CaAu4Cd2 (110) [I4/mmm], sites: 1
functional: RPA, on RPBE's structures
RPA adsorption energy of O: 0.88 eV
OH adsorption energy E_ads calculated within the random-phase approximation (RPA): -0.27 eV
RPA relative adsorption energy E_ad(O) − E_ad(OH): 1.15 eV